Compound & Space group & System & Method & Remark & Result \\
\hline
Ta5Sn & Cmmm & - & HSE06 & - & lowest Γ-point phonon frequency excluding acoustic modes (imaginary reported as negative) 69.32 cm^-1 \\
Mg5Se4Te & R3m & - & PET-OMat-S (machine-learned potential) & - & formation energy per atom -1.16 eV per atom \\
Hf$_{2}$ZrGa$_{3}$ & Cmmm, orthorhombic & +1.5% biaxial strain in the (001) plane & HISS & - & cell volume per atom 18.6 Å³/atom \\
Nb$_{3}$Rh & Fm$\bar{3}$m, cubic & - & PBEsol & - & average DOS within approximately ±0.2 eV of the Fermi level 0.685 states/eV per atom; Hill shear modulus 88.87 GPa; VRH Young's modulus 234.5 GPa; ΔE relative to Pm$\bar{3}$n 60.41 meV per atom; polycrystalline Poisson's ratio ν (Hill average) 0.320; isotropic aggregate V$_{P}$ 5.871 km/s \\
HfRuNiSi$_{2}$ & I$\bar{4}$m2, tetragonal & - & PBEsol & - & average DOS within approximately ±0.2 eV of the Fermi level 0.454 states/eV per atom; Hill shear modulus 95.16 GPa; VRH Young's modulus 246.8 GPa; elastic stiffness c11 295.1 GPa; elastic stiffness c12 155.8 GPa; elastic stiffness c13 143.8 GPa \\
HfSn$_{2}$S$_{3}$Se$_{3}$ & R3, rhombohedral & on the lattice of TiSn2S3Se3 & HSE06+D3(BJ) & - & computed lowest direct band-gap energy E$_{dir}$ 1.587 eV \\
Ru3Ga & Fm-3m & on the lattice of Fe3Ga & PBEsol & without LO-TO splitting & ω$_{max}$(Γ) 326 cm^-1 \\
MgCdO$_{2}$ & R3m, rhombohedral & +1.2% biaxial strain in the (0001) plane & r2SCAN & doubtful: two programs disagree under PBEsol & c-axis component of the lattice thermal conductivity tensor at room temperature 15.87 W/(m K) \\